Computed values

Q: What does rev-vdW-DF2 give for a sheet of α-GeSe (space group Pnma) (2 layers) (remark: doubtful)?
A: The energy of cleavage is 0.47 J m-2.

Q: What does PBE+D3(BJ) give for a 2D slab of SnSSe (space group C2/m) (1 monolayer)?
A: The energy of cleavage is 0.34 J m-2.

Task: estimate the PET-OMat-S+D3(BJ) (machine-learned potential) result for a sheet of WSSe (space group R3m) (2 layers).
Answer: energy of cleavage 0.56 J m-2

Q: What does MACE-MPA-0+D3(BJ) (machine-learned potential) give for a sheet of WMoS4 (space group C2/m) (2 layers)?
A: The energy of cleavage is 0.51 J m-2.

Q: What does LDA give for a 2D slab of SnGeSSe (space group Pmc21) (4-layer) (remark: doubtful)?
A: The energy of cleavage is 0.49 J m-2.

Q: What does PBE+D3(BJ) give for a sheet of 1T-SnSe2 (space group P-3m1) (3 layers)?
A: The energy of cleavage is 0.38 J m-2.

Task: estimate the optB88-vdW result for a sheet of HfPtS4 (space group P2/m) (3 layers) (remark: doubtful: the cells may differ in a second way, such as a distortion that only some of them made, so their differences needn't come from the stated change).
Answer: energy of cleavage 0.33 J m-2

Task: estimate the r2SCAN+D3(BJ) result for a 2D slab of GeSSe (space group P3m1) (3-layer).
Answer: energy of cleavage 0.34 J m-2